DFT results

[HSE06] monoclinic InAl7N8 (Cm, no. 8): calculated band gap = 4.53 eV